cubic MoCr$_4$Ir [F$\bar{4}$3m], neutral molybdenum on the iridium site (Mo$_{Ir}$), supercell size: 24 atoms | r2SCAN | density of states within about 0.4 eV of the Fermi energy 1.023 states/eV per atom
orthorhombic SrCaGaSi [Amm2] | vdW-DF2 | density of states within about 0.4 eV of the Fermi energy 0.425 states/eV per atom